Calculated properties

When Ti3Co8Al in Pmmm is calculated with r²SCAN (remark: doubtful: it relaxed to a cell whose proportions differ from the given one's by over 8%), the net magnetization is 0.44 μ_B/atom. When K4LiCuAsSb in Cm is calculated with PET-OMat-S (machine-learned potential), the E_f is -0.41 eV/atom. When Ta2NbWRu2 in Cmmm is calculated with r²SCAN, the density of states within about 0.2 eV of the Fermi energy is 0.655 states/eV per atom. When a titanium atom occupying a tantalum lattice site (Ti_Ta) in TaW4Mo in P21/m (1 out of 4) is calculated with GGA-PBEsol, the substitutional energy is -0.14 eV. We ran GGA-PBEsol on Sr2PtCd3Ga4 in P-4m2 and found that its cell volume per atom is 22.2 Å3/atom. When V substituting for Si in Hf5Si3 in P63/mcm (1 in 12) is calculated with HSE, the substitutional energy is 3.04 eV. We ran HSE on C substituting for O (4-fold site) in Zr3GeO8 in I-42m (1 in 16) (remark: doubtful) and found that its largest local spin magnetic moment μ_spin is 0.981 μB. When Fe3CoNi6(010) in P21/m (film thickness 8.0 Å) is calculated with WC (remark: doubtful: it includes the strain energy of another functional's geometry), the γ_surf is 2.70 J/m2.